Calculated properties

According to PBEsol ΔSCF on r2SCAN+rVV10 geometries, a surface Ir atom (bonded to 9 Ir, and to O of the adsorbate; 0.1 Å above the adsorbate-free surface's top heavy atom) beside the adsorbed product of the step AlMe2(OiPr) → AlMe(OiPr)* + Me* on bare Ir(111) (coverage 0.98 per nm²) (remark: its lab check passed, but had no case like this; the product may have lower forms) has an EB(Ir 4f7/2) (EF = 0, calibrated to one experimental line) of 60.75 eV and an Ir 4f7/2 CLS relative to the substrate component of -0.06 eV.